The (201) face of tetragonal Nb₄O₅ (space group P4₂/nmc) was studied in RPBE (remark: on (201), next to Nb), where its dissociative adsorption barrier of gas-phase CH₄ (RPBE) equals 0.272 eV, its RPBE energy of the CH₄ dissociation transition state relative to the gas-phase molecule and clean surface equals 0.27 eV and its final-state energy EFS for CH₄ dissociation (adjacent fragments, RPBE) equals -0.39 eV.
Within RPBE, the (101̄4) face of rhombohedral Nb₃O (space group R3̄c) (remark: on (10−14), next to Nb) is found to have a dissociative adsorption barrier of gas-phase CH₄ (RPBE) of 0.458 eV, a RPBE energy of the CH₄ dissociation transition state relative to the gas-phase molecule and clean surface of 0.46 eV and a final-state energy EFS for CH₄ dissociation (adjacent fragments, RPBE) of -0.48 eV.